DFT results

Co3NiAg2Al6 (space group I4mm) by PBEsol+SOC (remark: doubtful: it includes the strain energy of another functional's geometry) → formation energy referenced to the P4/mmm phases of Co2AgAl3 and Ni2AgAl3 7.497 meV per atom